First-principles data

rutile TiO₂–SnO₂ with (110) superlattice ordering, 2 and 1 cation planes in turn, stress-free; r2SCAN+rVV10 (remark: not checked against measurements; the rutile cell can't hold a distortion that may lower it); ΔE relative to 0.667 TiO₂ (rutile) + 0.333 SnO₂ (rutile) 87.3 meV per formula unit